Calculated properties

When the (100) surface of CeCuOTe [P4/nmm] (8.1 Å film) is calculated with PBEsol+SOC, the work function is 2.51 eV.
We ran r2SCAN+SOC on orthorhombic Pd$_3$W(100) surface [Pmmn, no. 59] (4.5 Å slab) and found that its work function is 5.09 eV.
When the (11-20) surface of HfTiPd4Al2 [P-6m2] (10.6 Å film) is calculated with DFT-PBEsol, the work function is 4.54 eV.
We ran DFT (LDA) on a (0001) slab of PdPt$_2$Ca$_4$ (thickness: approx. 8 Å, indexing: ordered cell, substitution: Sr for outermost Ca) (remark: doubtful) and found that its work function is 2.49 eV.
We ran DFT (LDA) on tetragonal Sc$_2$MgGe$_2$(101) surface [P4/mbm, no. 127] (12.0 Å slab) and found that its work function is 3.60 eV.
We ran DFT-HSE06 on orthorhombic In$_2$IrO$_6$(001) surface [Pnnm, no. 58] (8.7 Å slab) and found that its work function is 5.38 eV.
When the (11-20) surface of BaSr2Mg2In2 [R-3m] (13.0 Å film) is calculated with AM05, the work function is 2.19 eV.
When tetragonal AuNb$_3$(110) surface [P4/mmm, no. 123] (4.8 Å slab) is calculated with v2-sregTM, the work function is 4.39 eV.
We ran DFT-HSE06 on tetragonal Ga$_3$V$_5$(100) surface [I$\bar{4}$m2, no. 119] (7.3 Å slab) and found that its work function is 4.41 eV.
We ran DFT-PBEsol on monoclinic Ga$_2$I$_3$(110) surface [P2$_1$/c, no. 14] (10.2 Å slab) (remark: doubtful: a missing or small moment may come from starting with too little spin, or none) and found that its work function is 4.93 eV.
When tetragonal Ni$_2$CoW(100) surface [I4/mmm, no. 139] (5.2 Å slab) is calculated with DFT-r2SCAN (remark: doubtful: the cells may be in different spin or electronic states, so their differences needn't come from the stated change), the work function is 4.73 eV.
When cubic AlCuPt(110) surface [F$\bar{4}$3m, no. 216] (10.2 Å slab) is calculated with optB88-vdW, the work function is 4.77 eV.
We ran optPBE-vdW on tetragonal Bi$_4$Sc$_5$Se(100) surface [I4/mmm, no. 139] (8.3 Å slab) and found that its work function is 4.03 eV.
We ran HSE12s on a (001) slab of Nb$_2$HfGe (thickness t ≈ 8 Å (ordered-cell indices)) and found that its work function is 4.25 eV.
We ran DFT-PBEsol on tetragonal NiIr$_3$(110) surface [P4/mmm, no. 123] (3.8 Å slab) and found that its work function is 5.63 eV.
We ran DFT-PBEsol on tetragonal Fe$_2$PrSi$_2$(101) surface [I4/mmm, no. 139] (7.3 Å slab) and found that its work function is 4.66 eV.
When a (100) slab of RhFe$_5$ (approximately 13 Å thick, with Cu on the outermost Fe sites) is calculated with DFT-r2SCAN, the work function is 4.36 eV.
We ran DFT-r2SCAN on the (110) surface of FePd4 [I4/m] (4.3 Å film) and found that its work function is 4.73 eV.
We ran DFT-r2SCAN on a (110) slab of MoO$_2$ (≈10-Å-thick layer) and found that its work function is 5.40 eV.
We ran DFT-HSE06 on a (10$\bar{1}$0) slab of Al$_3$PdIr$_2$Zr$_3$ (thickness: approx. 12 Å, indexing: ordered cell, substitution: Hf for outermost Zr) and found that its work function is 4.17 eV.
We ran r2SCAN+SOC on tetragonal Pd$_2$Nb$_3$(101) surface [I4/mmm, no. 139] (8.3 Å slab) and found that its work function is 4.21 eV.
We ran DFT-HSE06 on tetragonal Zn$_2$La$_3$(101) surface [I4/mmm, no. 139] (7.3 Å slab) and found that its work function is 2.96 eV.
When trigonal Ag$_3$Rh$_2$Mg$_4$(10$\bar{1}$0) surface [P$\bar{3}$m1, no. 164] (3.8 Å slab) is calculated with mBEEF (remark: doubtful), the work function is 3.61 eV.
When tetragonal Rh$_2$CaSi$_2$(100) surface [I4/mmm, no. 139] (6.1 Å slab) is calculated with r2SCAN+SOC, the work function is 4.26 eV.